With PET-MAD-S 1.6 (machine-learned potential), we obtain for monoclinic AuTlI6 (C2/m) a formation energy of -0.4 eV per atom.
With PET-OMAD-S (machine-learned potential), we obtain for monoclinic Pb3SnCa2Sr2Te8 (C2/m) a formation energy of -1.0 eV per atom.
With GGA-PBEsol, we obtain for monoclinic Zr5CaN6 (C2/m) a formation energy of -1.8 eV per atom.
Calculations on rhombohedral SnPbSSe (R3m) with LDA (remark: doubtful: it includes the strain energy of another functional's geometry) yield a formation energy of -0.6 eV per atom.
Calculations on orthorhombic Mo2SSe3 (Pmn2_1) with PET-OMat-S (machine-learned potential) (remark: doubtful: it includes the strain energy of another functional's geometry) yield a formation energy of -0.7 eV per atom.
With mBEEF, we obtain for Lu2ZrO5 (Cmcm) (remark: doubtful: it includes the strain energy of another functional's geometry) a formation energy of -3.8 eV per atom.
When SiO2 (C2/c) is measured, the formation enthalpy is -216.4 kcal/mol (coesite). Calculations on coesite (SiO2) (C2/c) with HSE (remark: doubtful: it includes the strain energy of another functional's geometry) yield a formation energy of -2.9 eV per atom.
With r²SCAN, we obtain for orthorhombic V3NbTa2Ge4 (Amm2) a formation energy of -0.3 eV per atom.
Calculations on tetragonal Ga2CuPtCa (P4/nmm) with GGA-PBEsol yield a formation energy of -0.6 eV per atom.
With GGA-PBEsol, we obtain for orthorhombic PtHfGe (Pnma) a formation energy of -1.0 eV per atom.
With HSE, we obtain for tetragonal ZnMgO2 (P-4m2) a formation energy of -2.1 eV per atom.
With vdW-DF, we obtain for monoclinic LiKRbAs (P2_1/m) (remark: doubtful: it includes the strain energy of another functional's geometry) a formation energy of -0.6 eV per atom.
Calculations on TiMo3N4 (P3m1) with r²SCAN+D3(BJ) yield a formation energy of -0.9 eV per atom.
Calculations on monoclinic PtNi2F8 (C2/m) with HSE (remark: not the ground state) yield a formation energy of -2.0 eV per atom.
With optB88-vdW, we obtain for Sc3SnO (P4/mbm) (remark: doubtful: it includes the strain energy of another functional's geometry) a formation energy of -1.7 eV per atom.
With rMS-RPBEl, we obtain for orthorhombic TiZr3Ge2 (Fmm2) (remark: doubtful: it includes the strain energy of another functional's geometry) a formation energy of -0.7 eV per atom.